compound	system	method	remark	result
Ge-Ge bond cleavage by F⁻ in the germanium cluster model Ge(GeH<sub>3</sub>)<sub>2</sub>F-GeH<sub>3</sub> in water	3 further explicit waters, etchant at 1 mol/L, associative path	PBE0-D3(BJ)/SMD//B3LYP-D4	this method missed its lab check; the vibrations don't confirm a saddle	Gibbs energy of the second transition state relative to the separated reactants (Ge-O forms and Ge-Ge breaks, 25 °C) 129.0 kJ/mol
the aqueous cleavage of the In-O bond of In(OH)F(H2O)-OIn(OH)2(H2O) (a cluster model of In2O3) by H2O2 (keeping its O-O bond)	3 further explicit waters, etchant at 1 mol/L, a path on which the metal first binds the new group	LC-ωPBE-D3(BJ)/SMD//B3LYP-D4	this method missed its lab check; in ωB97M-V/SMD it lies below a neighboring minimum, so is no barrier from that side; includes the metal's uptake of water; the metal may hold too few waters; forms with a further bridge, which can be much lower, were left out	ΔG of TS2 vs. separated reactants (H transfer, 25 °C) -35.7 kJ mol⁻¹
reaction of HCl(aq) with the low-k SiOCH model cluster Si(CH<sub>3</sub>)(OH)<sub>2</sub>-OSiH<sub>3</sub> that cleaves the Si–O bond	3 further explicit waters, etchant at 1 mol/L, its parts already together, associative path	ωB97M-V/SMD//B3LYP-D4	this method missed its lab check; in ωB97M-V/SMD it lies below a neighboring minimum, so is no barrier from that side	G(TS2) − G(separated reactants) for the Si–O bond-breaking step at 25 °C 82.6 kJ mol⁻¹
NH<sub>3</sub>-assisted SiF<sub>3</sub>-N(SiH<sub>3</sub>)<sub>2</sub> + H2O reaction (aqueous Si–N cleavage, silicon nitride cluster model)	3 further explicit waters, etchant at 1 mol/L, associative path	LC-ωPBE-D3(BJ)/SMD//B3LYP-D4	this method missed its lab check; in ωB97M-V/SMD it lies below a neighboring minimum, so is no barrier from that side	ΔG(separated reactants → TS2) at 25 °C with 2 H transfers in TS2 -4.2 kJ mol⁻¹